Cl/Pt(110) with 18.4 Cl atoms nm⁻² adsorbed on the originally clean surface, 0.87 nm² cell by r2SCAN+rVV10 (remark: a rebuilt layer, which a real surface needn't reach; from a provisional projection; its electronic state is in doubt; r2SCAN+rVV10's magnetism here may be an artefact) → average ICOHP per intact Pt–Pt back bond before the surface is modified, for a lifted surface Pt that goes on to bind 4 added Cl -1.21 eV, modified-surface mean ICOHP for the intact backbonds to Pt at a lifted surface Pt atom that binds 4 of the introduced Cl atoms -0.16 eV